First-principles data

At the r2SCAN level, La₈Co₂Ni (Cm, no. 8) shows a La 5d PDOS per atom integrated over occupied states of 2.3, a barycentre of the filled part of the La 5d band referenced to the Fermi energy of -1.41 eV, a La 4f PDOS per atom integrated over occupied states of 0.2, a barycentre of the filled part of the La 4f band referenced to the Fermi energy of -1.32 eV, a Co 3d PDOS per atom integrated over occupied states of 7.9 and a barycentre of the filled part of the Co 3d band referenced to the Fermi energy of -1.66 eV.
At the r2SCAN level, CoNiPt2 (Pmmm) shows a Co 3d PDOS per atom integrated over occupied states of 7.6, a barycentre of the filled part of the Co 3d band referenced to the Fermi energy of -2.83 eV, a Ni 3d PDOS per atom integrated over occupied states of 8.7, a barycentre of the filled part of the Ni 3d band referenced to the Fermi energy of -2.08 eV, a Pt 5d PDOS per atom integrated over occupied states of 9.0 and a barycentre of the filled part of the Pt 5d band referenced to the Fermi energy of -3.75 eV.
At the r2SCAN+rVV10 level, CaAg2GeSe4 (I222) shows an Ag 4d PDOS per atom integrated over occupied states of 9.8, a silver 4d band centre (filled states only, valence band top at zero) of -4.68 eV, a Ge 4s PDOS per atom integrated over occupied states of 1.3, a germanium 4s band centre (filled states only, valence band top at zero) of -11.08 eV, a Ge 4p PDOS per atom integrated over occupied states of 2.3 and a Se 4p PDOS per atom integrated over occupied states of 4.8.
At the r2SCAN level, La₂Ce₂H₉ (I4/mmm, no. 139) shows a Ce 4f PDOS per atom integrated over occupied states of 1.2, a barycentre of the filled part of the Ce 4f band referenced to the Fermi energy of -0.28 eV, a H 1s PDOS per atom integrated over occupied states of 1.1 and a barycentre of the filled part of the H 1s band referenced to the Fermi energy of -4.32 eV.
According to r2SCAN, NiRuP (P4/nmm) has a Ni 3d PDOS per atom integrated over occupied states of 8.8, a barycentre of the filled part of the Ni 3d band referenced to the Fermi energy of -2.17 eV, a Ru 4d PDOS per atom integrated over occupied states of 7.3, a barycentre of the filled part of the Ru 4d band referenced to the Fermi energy of -2.98 eV, a P 3p PDOS per atom integrated over occupied states of 3.5 and a barycentre of the filled part of the P 3p band referenced to the Fermi energy of -5.76 eV.
According to r2SCAN, NaRhBi (P4/nmm, no. 129) has a Rh 4d PDOS per atom integrated over occupied states of 8.5, a barycentre of the filled part of the Rh 4d band referenced to the Fermi energy of -2.60 eV, a Bi 6s PDOS per atom integrated over occupied states of 1.7, a barycentre of the filled part of the Bi 6s band referenced to the Fermi energy of -11.63 eV, a Bi 6p PDOS per atom integrated over occupied states of 3.6 and a barycentre of the filled part of the Bi 6p band referenced to the Fermi energy of -3.35 eV.
According to r2SCAN, Sc₂ZrPt₃ (Cmmm, no. 65) has a Sc 3d PDOS per atom integrated over occupied states of 1.8, a barycentre of the filled part of the Sc 3d band referenced to the Fermi energy of -3.04 eV, a Zr 4d PDOS per atom integrated over occupied states of 3.0, a barycentre of the filled part of the Zr 4d band referenced to the Fermi energy of -3.29 eV, a Pt 5d PDOS per atom integrated over occupied states of 9.0 and a barycentre of the filled part of the Pt 5d band referenced to the Fermi energy of -3.92 eV.
According to r2SCAN, TiVGa (P4/nmm, no. 129) has a Ti 3d PDOS per atom integrated over occupied states of 2.9, a barycentre of the filled part of the Ti 3d band referenced to the Fermi energy of -1.50 eV, a V 3d PDOS per atom integrated over occupied states of 4.0, a barycentre of the filled part of the V 3d band referenced to the Fermi energy of -1.48 eV, a Ga 4s PDOS per atom integrated over occupied states of 1.2 and a barycentre of the filled part of the Ga 4s band referenced to the Fermi energy of -7.00 eV.
According to r2SCAN, Ti₄CuInN₂ (P-6m2, no. 187) has a Ti 3d PDOS per atom integrated over occupied states of 2.7, a barycentre of the filled part of the Ti 3d band referenced to the Fermi energy of -2.39 eV, a Cu 3d PDOS per atom integrated over occupied states of 9.7, a barycentre of the filled part of the Cu 3d band referenced to the Fermi energy of -2.97 eV, an In 5s PDOS per atom integrated over occupied states of 1.1 and a barycentre of the filled part of the In 5s band referenced to the Fermi energy of -5.95 eV.
At the r2SCAN level, La₃IrAg (Pnma, no. 62) shows an Ag 4d PDOS per atom integrated over occupied states of 9.7 and a barycentre of the filled part of the Ag 4d band referenced to the Fermi energy of -5.06 eV.
According to r2SCAN, KNa₃RuO₅ (C2/m, no. 12) has a K 3p PDOS per atom integrated over occupied states of 6.0, a potassium 3p band centre (filled states only, valence band top at zero) of -12.72 eV, a Ru 4d PDOS per atom integrated over occupied states of 5.4, a ruthenium 4d band centre (filled states only, valence band top at zero) of -5.14 eV, an O 2p PDOS per atom integrated over occupied states of 5.0 and an oxygen 2p band centre (filled states only, valence band top at zero) of -2.85 eV.
According to r2SCAN, Hf₂V₄Al₃C₃ (C2/c, no. 15) has a Hf 5d PDOS per atom integrated over occupied states of 3.0, a barycentre of the filled part of the Hf 5d band referenced to the Fermi energy of -2.92 eV, a V 3d PDOS per atom integrated over occupied states of 3.9, a barycentre of the filled part of the V 3d band referenced to the Fermi energy of -2.52 eV, an Al 3p PDOS per atom integrated over occupied states of 2.5 and a barycentre of the filled part of the Al 3p band referenced to the Fermi energy of -3.45 eV.
According to r2SCAN+rVV10, C₆H₁₄CuN₂O₅ (C2/c, no. 15) has a N 2p PDOS per atom integrated over occupied states of 4.1, a nitrogen 2p band centre (filled states only, valence band top at zero) of -5.95 eV, a H 1s PDOS per atom integrated over occupied states of 0.6, a hydrogen 1s band centre (filled states only, valence band top at zero) of -6.19 eV, a Cu 3d PDOS per atom integrated over occupied states of 9.3 and a copper 3d band centre (filled states only, valence band top at zero) of -1.97 eV.
According to r2SCAN, Zr₂WB₆ (P6/mmm, no. 191) has a Zr 4d PDOS per atom integrated over occupied states of 3.0, a barycentre of the filled part of the Zr 4d band referenced to the Fermi energy of -4.37 eV, a W 5d PDOS per atom integrated over occupied states of 4.8, a barycentre of the filled part of the W 5d band referenced to the Fermi energy of -3.95 eV, a B 2p PDOS per atom integrated over occupied states of 2.5 and a barycentre of the filled part of the B 2p band referenced to the Fermi energy of -5.74 eV.
At the r2SCAN+rVV10 level, Sr₁₁P₁₀ (I4/mmm, no. 139) shows a P 3p PDOS per atom integrated over occupied states of 4.5 and a barycentre of the filled part of the P 3p band referenced to the Fermi energy of -2.07 eV.
According to r2SCAN, V₃Ni₄Pt₄ (Immm, no. 71) has a V 3d PDOS per atom integrated over occupied states of 3.9, a barycentre of the filled part of the V 3d band referenced to the Fermi energy of -2.24 eV, a Ni 3d PDOS per atom integrated over occupied states of 8.8, a barycentre of the filled part of the Ni 3d band referenced to the Fermi energy of -1.89 eV, a Pt 5d PDOS per atom integrated over occupied states of 8.9 and a barycentre of the filled part of the Pt 5d band referenced to the Fermi energy of -4.32 eV.
According to r2SCAN, Zr₁₀In₃Sb₃ (P-62m, no. 189) has a Sb 5s PDOS per atom integrated over occupied states of 1.4, a barycentre of the filled part of the Sb 5s band referenced to the Fermi energy of -10.42 eV, a Sb 5p PDOS per atom integrated over occupied states of 3.5 and a barycentre of the filled part of the Sb 5p band referenced to the Fermi energy of -3.73 eV.
At the r2SCAN level, CaPbZn₂F₈ (I-4, no. 82) shows a F 2p PDOS per atom integrated over occupied states of 5.7 and a fluorine 2p band centre (filled states only, valence band top at zero) of -2.90 eV.
According to r2SCAN, MgZnMn₄S₈ (C2/m, no. 12) has a Zn 3d PDOS per atom integrated over occupied states of 10, a barycentre of the filled part of the Zn 3d band referenced to the Fermi energy of -7.13 eV, a Mn 3d PDOS per atom integrated over occupied states of 5.3, a barycentre of the filled part of the Mn 3d band referenced to the Fermi energy of -3.57 eV, a S 3p PDOS per atom integrated over occupied states of 4.9 and a barycentre of the filled part of the S 3p band referenced to the Fermi energy of -3.55 eV.
At the r2SCAN level, La₆RuIr (R-3, no. 148) shows an Ir 5d PDOS per atom integrated over occupied states of 7.9 and a barycentre of the filled part of the Ir 5d band referenced to the Fermi energy of -3.09 eV.
According to r2SCAN, Na₄MnGe₂Se₆ (C2, no. 5) has a Mn 3d PDOS per atom integrated over occupied states of 5.3, a manganese 3d band centre (filled states only, valence band top at zero) of -2.62 eV, a Ge 4s PDOS per atom integrated over occupied states of 1.3, a germanium 4s band centre (filled states only, valence band top at zero) of -9.29 eV, a Ge 4p PDOS per atom integrated over occupied states of 2.4 and a Se 4p PDOS per atom integrated over occupied states of 4.9.
According to r2SCAN+rVV10, GeSb₄Te₄ (P-3m1, no. 164) has a Ge 4s PDOS per atom integrated over occupied states of 1.9, a barycentre of the filled part of the Ge 4s band referenced to the Fermi energy of -7.89 eV, a Ge 4p PDOS per atom integrated over occupied states of 2.2, a Sb 5s PDOS per atom integrated over occupied states of 1.9, a barycentre of the filled part of the Sb 5s band referenced to the Fermi energy of -9.45 eV and a Sb 5p PDOS per atom integrated over occupied states of 3.0.
According to r2SCAN, YZrFe10 (Pmmm) has an Y 4d PDOS per atom integrated over occupied states of 2.3, a barycentre of the filled part of the Y 4d band referenced to the Fermi energy of -2.21 eV, a Zr 4d PDOS per atom integrated over occupied states of 3.1, a barycentre of the filled part of the Zr 4d band referenced to the Fermi energy of -2.33 eV, a Fe 3d PDOS per atom integrated over occupied states of 6.8 and a barycentre of the filled part of the Fe 3d band referenced to the Fermi energy of -2.41 eV.
At the r2SCAN level, BaPt₄Sn₂ (I4/mcm, no. 140) shows a Sn 5p PDOS per atom integrated over occupied states of 2.8 and a barycentre of the filled part of the Sn 5p band referenced to the Fermi energy of -3.90 eV.